Computed values

K2LiI2Br (Immm) by PBEsol => ΔH_f -1.58 eV per atom
Al2S2Se (Immm) by rev-vdW-DF2 => ΔH_f -1.01 eV per atom